Q: What does PBEsol give for Co substituting for Ir in Ir2S3 (Pbcn) (1 in 16)?
A: The substitutional energy is -0.01 eV.

Q: What does LDA give for Sb replacing As (site 4 of 7) in In8PAs7 (Cm) (site fraction 1/21) (remark: doubtful: it includes the strain energy of another functional's geometry)?
A: The substitutional energy is 0.34 eV.

Q: What does PBEsol give for Al replacing Zn (site 5 of 6) in Zn6MgTe7 (R3m) (site fraction 1/18) (remark: doubtful: it relaxed to a cell whose proportions differ from the given one's by over 8%)?
A: The substitutional energy is 1.10 eV.

Task: estimate the PBEsol result for Sn replacing Fe in FeAcSrO4 (I4mm) (site fraction 1/5).
Answer: substitutional energy 0.16 eV

Q: What does optB86b-vdW give for Al replacing Zn (next to 4 Au, 4 Ir and 6 Zn) in Zn3AuIr2 (P4/mmm) (site fraction 1/12) (remark: doubtful: it includes the strain energy of another functional's geometry)?
A: The substitutional energy is -1.26 eV.

Q: What does PBEsol give for Sn replacing Al in Al2Co3Si (P4/mmm) (site fraction 1/8)?
A: The substitutional energy is 1.85 eV.

Task: estimate the MACE-MPA-0 (machine-learned potential) result for Pb replacing Si (site 2 of 2) in Pt4Ti4GeSi3 (I-42m) (site fraction 1/6).
Answer: substitutional energy 1.82 eV

Task: estimate the OFR2 result for Ti replacing vanadium in Cu3Au-type Ir3V (site fraction 1/8) (remark: doubtful: it includes the strain energy of another functional's geometry).
Answer: substitutional energy -1.12 eV

Q: What does LDA give for Na replacing Mo in β-Mn-type Al2Mo3C (site fraction 1/12) (remark: doubtful: it includes the strain energy of another functional's geometry)?
A: The substitutional energy is 2.05 eV.

Task: estimate the SG4 result for Cu substituting for Li (13-fold site) in Li2Sb (P31c) (1 in 36) (remark: doubtful).
Answer: substitutional energy 1.15 eV

Task: estimate the PBEsol result for Na substituting for Sr in infinite-layer SrCuO2 (P4/mmm) (1 in 8) (remark: doubtful).
Answer: substitutional energy 3.81 eV

Task: estimate the r2SCAN result for Ag substituting for Cu in Ca4Cu (P-1) (1 in 6).
Answer: substitutional energy -0.47 eV

Task: estimate the HSE06 result for Ru on a lattice site in diamond-cubic germanium (Fd-3m) (site fraction 1/54) (remark: doubtful: it includes the strain energy of another functional's geometry).
Answer: substitutional energy 1.35 eV

Q: What does SCAN+rVV10 give for Pd substituting for Ru in B2 RuAl (Pm-3m) (1 in 16) (remark: doubtful: it includes the strain energy of another functional's geometry)?
A: The substitutional energy is -1.03 eV.

Q: What does r2SCAN give for Cd replacing Cu (site 1 of 2) in Cu3Au (I4/mmm) (site fraction 1/24)?
A: The substitutional energy is 0.18 eV.

Task: estimate the MACE-MPA-0 (machine-learned potential) result for Li substituting for Si (site 2 of 2) in kyanite (Al2SiO5) (P-1) (1 in 8).
Answer: substitutional energy 9.15 eV

Task: estimate the rVV10 result for W substituting for Sn (site 1 of 2) in SnS2 (R-3m) (1 in 12) (remark: doubtful).
Answer: substitutional energy -0.03 eV

Q: What does r2SCAN give for Ge replacing B (site 1 of 2) in β-zinc tetraborate (site fraction 1/16)?
A: The substitutional energy is 5.57 eV.

Q: What does PET-OMat-S (machine-learned potential) give for P substituting for N (site 5 of 6) in Zn3Al2Zr3N8 (Cm) (1 in 16)?
A: The substitutional energy is 0.77 eV.

Task: estimate the r2SCAN result for Zn substituting for Mo in A15 Mo3Si (Pm-3n) (1 in 24).
Answer: substitutional energy 1.86 eV

Task: estimate the vdW-DF-C09 result for As replacing S (site 2 of 2) in Mo4S2SeTe5 (P3m1) (site fraction 1/6) (remark: doubtful: it includes the strain energy of another functional's geometry).
Answer: substitutional energy 1.54 eV

Q: What does r2SCAN give for In replacing Sn in Sn2Pb5Se7 (P-1) (site fraction 1/4) (remark: doubtful: it includes the strain energy of another functional's geometry)?
A: The substitutional energy is -0.09 eV.

Task: estimate the r2SCAN result for Sn replacing In (6-fold site) in indium monoselenide (Pmmn) (site fraction 1/12).
Answer: substitutional energy 0.38 eV

Task: estimate the r2SCAN result for Ti substituting for Cr in Hf2CrSi2 (P4/mbm) (1 in 6).
Answer: substitutional energy -0.97 eV

Q: What does r2SCAN give for Te substituting for As (next to 4 In) in In5Ga2P5As2 (Imm2) (1 in 4)?
A: The substitutional energy is 1.06 eV.

Task: estimate the optB88-vdW result for Hf replacing Nb in Mo6NbTaTi (Fmm2) (site fraction 1/4) (remark: doubtful: it includes the strain energy of another functional's geometry).
Answer: substitutional energy 0.30 eV

Task: estimate the HSE06 result for Hf replacing Ca in GdCa2O3 (C2/m) (site fraction 1/8) (remark: doubtful: the cell isn't fully relaxed).
Answer: substitutional energy 1.71 eV

Task: estimate the PBEsol result for Bi replacing Te in YAsTe (Pnma) (site fraction 1/8) (remark: doubtful).
Answer: substitutional energy 1.67 eV

Q: What does HSE06+D3(BJ) give for N replacing Te in V2Te (P4/nmm) (site fraction 1/8)?
A: The substitutional energy is -0.95 eV.

Task: estimate the r²SCAN+rVV10 result for Pd replacing Ni (6-fold site) in AuNi2Se3 (P-3m1) (site fraction 1/12).
Answer: substitutional energy -0.05 eV

Task: estimate the MACE-MPA-0 (machine-learned potential) result for Ta replacing Zr in barium zirconate (Imma) (site fraction 1/8).
Answer: substitutional energy 0.97 eV

Q: What does r²SCAN+rVV10 give for Sn replacing Cu in orthorhombic copper germanate (site fraction 1/6) (remark: not the ground state; doubtful)?
A: The substitutional energy is 0.00 eV.